TPSSh gives C₁₆H₂₄Br₄CuN₂ (No. 5) (in the C₁₆H₂₄Cl₄CuN₂ lattice) a calculated band gap of 1.60 eV.

EAM (force field) gives TiTaCu₅Pt (No. 25) a bulk modulus B of 122 GPa.

r²SCAN gives gamma-TaNO (+2.25% shear, axes [100] and [010]) a mean nearest-neighbour (NN) spacing of 1.946 Å, a shortest O–neighbor distance in the first coordination shell of 1.915 Å and a maximum first-shell bond length around oxygen of 1.982 Å.

PBEsol+DMFT gives PdSe₂ (palladium diselenide) (No. 205) (at 4 GPa) a maximum long-time d-shell magnetic moment in the paramagnetic phase of 0.087 μ_B, a max. instantaneous d moment of 0.891 μ_B and a quasiparticle mass enhancement of 1.093.